| crystal | space group | case | functional | remark | result | experiment |
|---|---|---|---|---|---|---|
| Na3CrI6 | P-31c, #163 | - | r2SCAN+rVV10 | - | maximum local spin moment 3.117 μB | - |
| Ba2MnB2O6 | C2/m, #12 | ferromagnetic (110) planes stacked antiferromagnetically | DFT (r2SCAN) | - | maximum local spin moment 4.550 μB; energy difference ΔE with respect to the ferromagnetically initialised state -7.07 meV per Mn atom | - |
| Ca2MnI6 | P-31m, #162 | - | CAM-B3LYP | - | maximum local spin moment 4.540 μB | - |
| Ag2Cr3TaS8 | R-3m, #166 | up-up-down spin configuration | DFT (r2SCAN) | - | maximum local spin moment 2.806 μB; energy relative to the ferromagnetically initialized state 47.09 meV per Cr atom | - |
| Mn2Se3 | R-3, #148 | - | HSEsol | - | maximum local spin moment 3.794 μB | - |
| Ca2RuAgO6 | R3, #146 | - | DFT-PBEsol | - | maximum local spin moment 0.846 μB | - |
| CaMnTeSO8 | P3m1, #156 | - | DFT (r2SCAN) | - | maximum local spin moment 4.537 μB | - |
| CrBiTe2 | R-3m | - | hybrid DFT (HSE06) | - | maximum local spin moment 3.329 μB | - |
| MgCdCoAs2O8 | P1, #1 | (001)-plane biaxial strain: +1.6% | hybrid DFT (HSE06) | - | maximum local spin moment 2.737 μB | - |
| SrMg2NiF8 | P2/m, #10 | FM configuration | DFT (LDA) | - | maximum local spin moment 1.643 μB | - |
| CrPd5Te | P4/mmm, #123 | under 16 GPa | hybrid DFT (HSE06) | - | maximum local spin moment 3.759 μB | - |
| Rb3MnO4 | I-42m, #121 | under 2 GPa | hybrid DFT (HSE06) | - | maximum local spin moment 1.783 μB | - |
| Cs2NaMnH6 | P-3m1, #164 | (0001)-plane biaxial strain: +3%, cell clamped out of plane | DFT-PBEsol | - | maximum local spin moment 2.074 μB; E(ε) − E(0) 2.891 meV atom⁻¹; average of the two in-plane principal stresses (tension taken as positive) 0.920 GPa | - |
| VBr2Cl | Ama2, #40 | - | r2SCAN+rVV10 | - | maximum local spin moment 1.857 μB | - |
| sodium ferrite | P2/c, #13 | - | hybrid DFT (HSE06) | - | maximum local spin moment 4.154 μB | NaFeO2 (β, Pna21): ordered moment = 4.2 μB (for Fe, 290 K) |
| Sc3CoPt2 | P4/mmm, #123 | under 8 GPa | DFT (r2SCAN) | doubtful | maximum local spin moment 1.415 μB | - |